DFT results

formula; system; method; remark; result
Ag(111) on BP(110) (zinc blende structure); -; r2SCAN+rVV10; this method failed its lab check; "reversible work per unit area to separate the interface into two free surfaces 1.53 J m-2; W_ad (capped at 2γ_metal) 1.53 J m-2; θ_c 77 deg"
In0.8125Ga0.1875P/In0.3125Al0.6875As on In0.8125Ga0.1875P(001); -; HSE06 with spin–orbit coupling; -; "barrier height for electrons going from the first layer to the second layer 0.457 eV; barrier height for holes going from the first layer to the second layer -0.109 eV; calculated band gap of the first layer 1.527 eV; calculated band gap of the second layer 1.875 eV"
MgSb2O6(100)/SnO2(100) interface; -; r2SCAN+rVV10; -; "work per unit area to separate the interface into two free surfaces 3.30 J m-2; shortest interatomic distance across the interface 2.00 angstrom; potential step due to the interface dipole 0.00 eV"
P-421m BaSe3(100) on P63mc InN(0001)A; -; r2SCAN+rVV10; -; "work per unit area to separate the interface into two free surfaces 1.35 J m-2; shortest interatomic distance across the interface 1.74 angstrom; potential step due to the interface dipole 0.40 eV"
Pm-3m YPd3(110) on Cmc21 ZrGeTe4(010); -; r2SCAN+rVV10; -; "shortest interatomic distance across the interface 2.59 angstrom; potential step due to the interface dipole 0.08 eV"
Si/amorphous Mg0.8Sc0.2O1.1 interface; -; r2SCAN with hybrid band edges; "a learned potential made the glass; this method failed its lab check"; "CBO (insulator relative to the semiconductor) 1.585 eV; VBO (hole barrier) 3.127 eV"
film of Re(0001) on andalusite-type Al2SiO5(101); -; r2SCAN+rVV10; -; interfacial separation 1.83 angstrom
Se in place of Si at the interface of TiN(001) on Si(001); 1.35×10¹⁴ per cm²; HSE06 hybrid DFT; "a coarse k-mesh; a lone dopant may differ; an idealized interface; the same calculation in r2SCAN failed its lab check"; dopant-induced shift of the electron Schottky barrier 0.03 eV
HfRu(100)/monoclinic Al2O3(100) interface; -; r2SCAN+rVV10; -; "shortest interatomic distance across the interface 2.34 angstrom; potential step due to the interface dipole 1.86 eV"
SrSnO3(001)/Ga2AsP(100) [zincblende (110)] interface; -; r2SCAN+rVV10; -; "work per unit area to separate the interface into two free surfaces 1.40 J m-2; shortest interatomic distance across the interface 1.95 angstrom; potential step due to the interface dipole -1.17 eV"
AlGaAs2(100) [zincblende (110)]/hexagonal Si3N4(10-10) stack; -; r2SCAN+rVV10 with HSE06 band edges; -; "barrier height for holes going from the film to the substrate 0.86 eV; barrier height for electrons going from the substrate to the film -3.18 eV"
Nb6C5(11-1)/Ti6Ge5(110) interface; -; r2SCAN+rVV10; -; "work per unit area to separate the interface into two free surfaces 3.76 J m-2; shortest interatomic distance across the interface 2.00 angstrom; work function of the film minus that of the substrate -0.20 eV"